DFT results

β-silicon nitride, Vac_{N}× center (site 1 of 2), supercell of 28 atoms / PBEsol / total spin magnetic moment of the cell 0.999 Bohr magnetons / max. atomic spin moment ms 0.101 Bohr magnetons
B6P in R-3m, neutral P vacancy, 28-atom cell / PBE+D3(BJ) / total spin magnetic moment of the cell 1 Bohr magnetons / max. atomic spin moment ms 0.323 Bohr magnetons
Ni3Sn2Bi2 in C2/m / vdW-DF / calculated band gap 0.00 eV
Ti2CSn MAX phase / PBE / average DOS within approximately ±0.4 eV of the Fermi level 0.474 states/eV per atom